With GGA-PBEsol, we obtain for the band of the symmetric N-H stretch of weakly hydrogen-bonded NH2 bonded to Ga (4 modes per cell) at the reacting site before the step N-H* + HfCl4 → N-HfCl3* + HCl on (NH2 + H)/GaN(10-10) at full coverage (one NH2 atop each surface Ga, one H atop each surface N) (cell area 1.0 nm²) (remark: not checked against measurements) an IIR per cell (E ⊥ surface) of 0.1 km/mol.
With r²SCAN-D4/SMD//B3LYP-D4, we obtain for Sn-O scission by HF(aq) in Sn(OH)3-OSn(OH)2CH3 (Sn-oxo resist cluster model) (with 3 extra explicit water molecules and 1 M etchant, route where the new group first attaches to the metal) (remark: this method missed its lab check; includes the metal's uptake of water; the metal may hold too few waters; forms with a further bridge, which can be much lower, were left out) a ΔGRC relative to isolated reactants (T = 25 °C) of -63.2 kJ mol⁻¹, a Gibbs energy of activation for TS1 measured from the separated reactants (Sn-F formation and H transfer, 25 °C) of -26.7 kJ mol⁻¹, a ΔG(separated reactants → intermediate) at 25 °C, with the bond still intact and a new ligand other than water on the metal of -84.7 kJ mol⁻¹, a ΔG of TS2 vs. separated reactants (Sn–O cleavage, 25 °C) of -46.6 kJ mol⁻¹ and a relative Gibbs energy of the post-reaction complex (25 °C, separated reactants as zero) of -73.4 kJ mol⁻¹.